Calculations on Mn2FeTaO6 (R3) with HSE06 hybrid DFT yield a calculated electronic band gap of 2.7 eV.
Calculations on potassium calcium carbonate fluoride (P-6m2) with HSE06 hybrid DFT yield a calculated electronic band gap of 6.2 eV.